Simulation summary

Compound	Space group	Case	Theory	Remark	Result
zinc-blende SiC (3C, F-43m) with 3.7% B substitution on the C sublattice (1.8×10²¹ dopants/cm³)	-	neutral dopants arranged periodically, fixed undoped r2SCAN cell, without spin-orbit interaction	TASK on r2SCAN geometries	not checked against measurements; its carriers are neither clearly free nor bound	total magnetic moment per dopant 0.85 μB; magnetic moment of the boron atom 0.16 μB; moment carried by the atoms neighbouring boron 0.09 μB
β-Ga2O3	-	Cu-on-Ga substitution (Cu_Ga), charge -1, spin 1/2, on the Ga site with 6 O at a mean 2.00 Å, about C1 symmetry, nucleus: Cu with 6 O at 1.95 to 2.25 Å, part of the defect and with the most spin	HSE06	not checked against measurements	nuclear quadrupole coupling constant e²qQ/h of ⁶³Cu -137 MHz; asymmetry of the EFG tensor 0.36
h-BN	P63/mmc	Ru on B's site	r2SCAN+rVV10	this charge state isn't settled	shortest Ru–N bond length, q = -3 2.03 Å; Δr(Ru) from the lattice site, q = -3 1.02 Å
diamond cubic Si	Fd-3m	Cd on Si's site, charge -1, spin 1/2, about Cs symmetry, nucleus: Cd with 4 Si at 2.48 to 2.61 Å, part of the defect, 2.61 Å from the atom with the most spin	HSE06	sensitive to the k-mesh	net unpaired spin inside the atomic Voronoi polyhedron 0.124 electrons; s contribution to the site's PAW-sphere spin magnetisation -0.003 electrons; spin-up minus spin-down p occupation in the atom's PAW sphere 0.068 electrons; Nd↑ − Nd↓ in the atom's PAW sphere 0.015 electrons; f-electron spin density integrated over the atomic PAW sphere 0.001 electrons
Mo(110) (clean surface)	-	N atom (bonded to C and N, and to Mo of the surface) of intact adsorbed 1,2,4-triazole, adsorbed at an areal density of 0.89/nm²	PBEsol ΔSCF on r2SCAN+rVV10 geometries	not checked against measurements	core-level N 1s binding-energy shift (relative to N bonded to C and N in gaseous triazole, after adding the adsorbate-free surface's work function) -2.30 eV
amorphous In-Ga oxide (In:Ga = 1:1)	-	O atom (bonded to 2 In and 2 Ga; 2.48 Å from the defect) at an O vacancy (charge +2; the missing O was bonded to 1 In and 2 Ga; nearest metals Ga at 2.3 Å, Ga at 2.3 Å, Ga at 2.6 Å, Ga at 2.8 Å and In at 3.1 Å)	r2SCAN	not checked against measurements; a learned potential made the glass; without the cell's charged background, about 0.2 eV higher per unit of positive charge; with the core hole its sign may differ	initial-state ΔBE(O 1s) vs. the O mean in the defect-free film 0.43 eV; initial-state oxygen 1s core-electron binding energy minus that of the same atom without the defect 0.42 eV
tantalum nitride TaN	Fm-3m, #225	Al randomly substituted for Ta, Ta-site fraction 24%, overall site fraction 12.0/100, no phonons, direction-averaged	LDA + Kubo-Greenwood on PBEsol geometries	not checked against measurements; the perfect host distorts too; part may come from the host's own distortion	residual resistivity ρ0 126 μΩ·cm; residual electrical resistivity normalized by defect concentration 10 μΩ cm per % of sites
a-SiO2 with an OH site density of 4.1 sites/nm²	-	WCl5 adsorbed on a full inhibitor layer of (dimethylamino)trimethylsilane (bound by SiMe3(NMe2) + H* → SiC3H9* + C2H7N; 2.8 per nm²), supercell area 1.45 nm², p_gas = 10 Pa	transition-state theory on optB88-vdW//r2SCAN+rVV10	not checked against measurements; one patch of a glass that a learned potential made; the slab has a lower form; with estimated vibrations	log10 of the equilibrium fractional coverage of the molecular (non-dissociated) precursor state at 400 °C, ignoring its reactions -8.3
V_O near the interface of amorphous SiO2 deposited on monolayer MoS2	-	2.5 Å into the amorphous SiO2 from interface 1, total charge 0, reaction: Si-Si + H2 → Si-H + H-Si	RPBE + transition-state theory with a kT/h prefactor	one path at one site in one model; not checked against measurements	decadic logarithm of the forward rate constant in 1/s, corrected for zero-point energy, at 125 °C -14.6; decadic logarithm of the forward rate constant in 1/s, corrected for zero-point energy, at 400 °C -3.2; log10(k_reverse [s⁻¹]) at 125 °C, incl. ZPE -28.2; log10(k_reverse [s⁻¹]) at 400 °C, incl. ZPE -11.2
bare C54-TiSi2(001)	-	N atom (in C12H29N3Ta; bonded to 2 C and Ta) of reacted Ta(NtBu)(NEt2)3 (split into C12H29N3Ta (on Si and Ti) and C4H10N (on Si and Ti)), coverage 0.64 per nm²	r2SCAN on r2SCAN+rVV10 geometries	the thin slab distorts; the surface is metastable, as it has a lower form; other products may be lower	ground-state Bader charge of N -1.22 e; QTAIM charge of N in the presence of the core hole, including the hole's charge -1.17 e; gain in QTAIM electron population of the adsorbate due to the core hole (exaggerates the charge transfer) 0.68
N-doped Σ9 (114)[1-10] symmetric tilt grain boundary of fcc Ir	-	Γ = 1/1.25 atoms/nm²	r2SCAN	this method missed its lab check	segregation energy at the most stable site, relative to an interstitial site in bulk Ir (negative = favorable segregation) -1.55 eV
initially clean bixbyite In2O3(111) with 4.5 adsorbed H atoms per nm²	-	surface unit cell of 1.78 nm²	RPBE//r2SCAN+rVV10	a rebuilt layer, which a real surface needn't reach; electrons probably enter the slab's conduction band, so it's sensitive to the cell and method	vacuum level shift relative to the unmodified surface, referenced to the electrostatic potential deep in the slab -0.79 eV
KNbO3(001) thin-film capacitor (polar tetragonal P4mm phase) with Ni-terminated NiAl(001) electrodes at zero bias (short circuit)	-	17-cation-layer film, NbO2 termination, CsCl-structured NiAl strained to the film lattice, abrupt monodomain model, polarization pointing from the first layer to the last	r2SCAN+rVV10	not checked against measurements	out-of-plane polar cation–anion displacement δz in cation plane 7 0.13 Å; out-of-plane polar cation–anion displacement δz in cation plane 8 0.08 Å; out-of-plane polar cation–anion displacement δz in cation plane 9 0.13 Å; out-of-plane polar cation–anion displacement δz in cation plane 10 0.08 Å; out-of-plane polar cation–anion displacement δz in cation plane 11 0.12 Å; out-of-plane polar cation–anion displacement δz in cation plane 12 0.07 Å
SiC	P6_3mc, #186	substitutional Ga on the Si site at the (3,1) single Shockley stacking fault on the (0001) plane, 4H, Zhdanov sequence towards the Si face, q = -1	r2SCAN (VASP)	not checked against measurements; uncertain by about 0.005 eV from the potential step across the fault	segregation energy (on the site nearest the fault plane, negative if bound, from the bulk's hexagonal site, from the side of the polar fault on which the guest's energy is lower) 0.017 eV; segregation energy (on the lowest site near the fault, negative if bound, from the bulk's hexagonal site, from the side of the polar fault on which the guest's energy is lower) -0.062 eV
a free-standing (011) film of 6 cation layers cut from monoclinic (P21/c) Hf0.5Zr0.5O2	-	Hf and Zr in alternate planes, bare	HSE06 on r2SCAN+rVV10 geometries	not checked against measurements; the k-mesh can miss a band edge	VBM depth below the mean vacuum level of the two faces 6.96 eV; mean of the top- and bottom-surface EAs 1.69 eV; calculated band-gap energy (counting any surface states) 5.3 eV
polar Pca2₁ phase of HfO2 with 3.12 cat.% Mg and compensating vacancies on 1.56% of O sites	-	film orientation (111), biaxial strain 0%, alloy model: one Hf31MgO63 SQS, domain state: single, tensor axes: 1 = long axis, 3 = P direction from the fluorite reference	LDA	not checked against measurements	piezoelectric tensor element e33 -1.34 C m⁻²; piezoelectric tensor element e31 -1.15 C m⁻²; piezoelectric tensor element e32 -1.31 C m⁻²; piezoelectric tensor element e15 -0.16 C m⁻²; piezoelectric tensor element e24 0.68 C m⁻²